DFT results

r²SCAN+rVV10 gives Mg5CBi2 (P4/mmm, no. 123) a ΔH_f of 0.0 eV/atom.